With r2SCAN meta-GGA, we obtain for a neutral Cd vacancy in CdZn3O4 in P2_1, No. 4 (supercell of 32 atoms) an average displacement of first-nearest-neighbor atoms away from the defect site of 0.177 angstrom and a greatest distance moved by any host atom of 0.565 angstrom. With r2SCAN meta-GGA, we obtain for a neutral Pd-on-As antisite (site 2 of 3) in Ca2MnPd3As4 in P-4m2, No. 115 (supercell of 30 atoms) an average displacement of first-nearest-neighbor atoms away from the defect site of 0.190 angstrom and a greatest distance moved by any host atom of 0.277 angstrom. Calculations on a neutral Os vacancy in Ba6Os2N6O in R-3, No. 148 (supercell of 30 atoms) with r2SCAN meta-GGA yield an average displacement of first-nearest-neighbor atoms away from the defect site of 0.657 angstrom and a greatest distance moved by any host atom of 0.675 angstrom. With r2SCAN meta-GGA, we obtain for a neutral Y vacancy in YNi4Al in Cmmm, No. 65 (supercell of 36 atoms) an average displacement of first-nearest-neighbor atoms away from the defect site of -0.036 angstrom and a greatest distance moved by any host atom of 0.235 angstrom. With r2SCAN meta-GGA, we obtain for a neutral Zn-on-Hf antisite in MgZnHfO4 in Imma (28-atom cell) an average displacement of first-nearest-neighbor atoms away from the defect site of -0.011 angstrom and a greatest distance moved by any host atom of 0.071 angstrom. Calculations on a neutral Si vacancy (site 3 of 3) in Si3CGe2 in Cm, No. 8 (supercell of 36 atoms) with r2SCAN meta-GGA (remark: doubtful: the result may have an error that comes from the set-up or the analysis) yield an average displacement of first-nearest-neighbor atoms away from the defect site of 0.338 angstrom. With DFT (PBEsol), we obtain for a neutral As vacancy (site 1 of 5) in Ga6As5Sb in P3m1, No. 156 (supercell of 36 atoms) an average displacement of first-nearest-neighbor atoms away from the defect site of -0.574 angstrom and a greatest distance moved by any host atom of 2.028 angstrom. Calculations on a neutral O vacancy in Hf6O in R-3, No. 148 (supercell of 28 atoms) with r2SCAN meta-GGA yield an average displacement of first-nearest-neighbor atoms away from the defect site of -0.004 angstrom and a greatest distance moved by any host atom of 0.017 angstrom. Calculations on a neutral Hf-on-Al antisite in Ti2Al2Hf2C5 in R-3m, No. 166 (supercell of 33 atoms) with r2SCAN meta-GGA yield an average displacement of first-nearest-neighbor atoms away from the defect site of 0.093 angstrom and a greatest distance moved by any host atom of 0.138 angstrom. With DFT (PBEsol), we obtain for a neutral In vacancy in SrPdIn in P31m, No. 157 (supercell of 27 atoms) an average displacement of first-nearest-neighbor atoms away from the defect site of 0.022 angstrom and a greatest distance moved by any host atom of 0.366 angstrom. With r2SCAN meta-GGA, we obtain for a neutral Mg vacancy (next to 1 Au, 6 Mg and 3 Rh) in Mg8Rh2Au in P-1, No. 2 (supercell of 33 atoms) an average displacement of first-nearest-neighbor atoms away from the defect site of -0.235 angstrom and a greatest distance moved by any host atom of 2.315 angstrom. Calculations on a neutral Ti vacancy (site 1 of 2) in Ti2Mo2SSe7 in P3m1, No. 156 (supercell of 36 atoms) with r2SCAN+D3(BJ) yield an average displacement of first-nearest-neighbor atoms away from the defect site of 0.455 angstrom and a greatest distance moved by any host atom of 1.151 angstrom.